Computed values

Q: What does DFT (r2SCAN) give for ZrTiPd in Amm2, orthorhombic?
A: The cell volume per atom is 18 Å³/atom.

Q: What does DFT (r2SCAN) give for SrIrIn3Ga in Pmma, orthorhombic?
A: The cell volume per atom is 23 Å³/atom.